First-principles data

| Crystal | Space group | Case | Method | Remark | Result |
|---|---|---|---|---|---|
| Cu2HgSiSe3S | Cm, no. 8 | n-type carriers | HSE06 + SOC | - | Seebeck coefficient at 300 K and a carrier concentration of 1e+18 cm⁻³ -247 μV K⁻¹; Seebeck coefficient at 300 K and a carrier concentration of 1e+19 cm⁻³ -91 μV K⁻¹; Seebeck coefficient at 300 K and a carrier concentration of 1e+20 cm⁻³ -36 μV K⁻¹ |
| BaSrAs2 | P-62m, no. 189 | n-type carriers | r2SCAN + SOC | The undoped crystal's own electrons and holes change the coefficient by 10 μV/K or more up to 10¹⁸ per cm³ at 600 K and up to 10¹⁹ at 900 K, and the second set's often at heavier doping and lower temperature too. Those values hang on the gap, and on giving electrons and holes the same relaxation time. r2SCAN usually makes a gap too narrow. HSE06 gives these bands a gap of 0.82 eV | Seebeck coefficient at 300 K and a carrier concentration of 1e+18 cm⁻³ -440 μV K⁻¹; Seebeck coefficient at 300 K and a carrier concentration of 1e+19 cm⁻³ -255 μV K⁻¹; Seebeck coefficient at 300 K and a carrier concentration of 1e+20 cm⁻³ -138 μV K⁻¹; Seebeck coefficient at 300 K and a carrier concentration of 1e+21 cm⁻³ -43 μV K⁻¹ |
| zinc hydroxyfluoride (Zn(OH)F) | Pnma, no. 62 | hole carriers | HSE06 + SOC | - | Seebeck coefficient at 300 K and a carrier concentration of 1e+18 cm⁻³ 643 μV K⁻¹; Seebeck coefficient at 300 K and a carrier concentration of 1e+19 cm⁻³ 446 μV K⁻¹; Seebeck coefficient at 300 K and a carrier concentration of 1e+20 cm⁻³ 253 μV K⁻¹; Seebeck coefficient at 300 K and a carrier concentration of 1e+21 cm⁻³ 90 μV K⁻¹ |
| Rb2LaNb2O7Cl | P4/mmm, no. 123 | n-type carriers | r2SCAN + SOC | - | Seebeck coefficient at 300 K and a carrier concentration of 1e+18 cm⁻³ -494 μV K⁻¹; Seebeck coefficient at 300 K and a carrier concentration of 1e+19 cm⁻³ -298 μV K⁻¹; Seebeck coefficient at 300 K and a carrier concentration of 1e+20 cm⁻³ -119 μV K⁻¹; Seebeck coefficient at 300 K and a carrier concentration of 1e+21 cm⁻³ -16 μV K⁻¹ |